DFT results

Q: What does HSE give for Se on the C site (SeC) in 4H-silicon carbide (4H polytype, charge +1, spin 1/2, on the hexagonal site of C, about Cs symmetry, nucleus: Se with 4 Si at 2.24 to 2.35 Å, part of the defect, 2.35 Å from the atom with the most spin)?
A: The N↑ − N↓ in the atom's Voronoi cell is 0.022 electrons, the s-projected spin magnetization within the atom's PAW sphere is 0.008 electrons, the local p-channel spin population (PAW-sphere projection) is 0.005 electrons and the d-orbital spin population in the atom's PAW sphere is 0.002 electrons.